Simulation summary

the aqueous conversion of [Bi(C3H4N2)(OH)(H2O)4]²⁺ (pentagonal pyramidal, singlet, ligand bound by 1 ring N, protonated at ring N) to [Bi(C3H4N2)(OH)(H2O)3]²⁺ (square pyramidal, singlet, ligand bound by 1 ring N, protonated at ring N) (balanced by liquid water; ligand, in any protonation state: pyrazole) was studied in LC-ωPBE-D3(BJ)/SMD//B3LYP-D4 with no outer waters (remark: not checked against measurements), where its ΔG°(25 °C) equals -3.7 kJ/mol. Within scalar-relativistic ωB97M-V, an isolated pair of neutral H and Kr atoms (lowest electronic state found, relative to the separate atoms) (remark: not checked against measurements) is found to have a pair interaction energy at an interatomic distance of 2 Å of 0.565 eV, a pair interaction energy at an interatomic distance of 2.2 Å of 0.344 eV, a pair interaction energy at an interatomic distance of 2.4 Å of 0.212 eV and a pair interaction energy at an interatomic distance of 2.6 Å of 0.132 eV. Within r2SCAN meta-GGA, the Ag interstitial (Ag_i) in Si (charge +1) is found to have an on-site IFC of Ag (isotropic) of 5.5 eV/Å². Within RPBE//rev-vdW-DF2, CH3C(N)NCH2O adsorbed on the Cu(111) surface (remark: the same calculation in rev-vdW-DF2 missed its lab check) is found to have an E_f (vs. CH4(g), NH3(g), H2O(g), H2(g)) of 6.81 eV.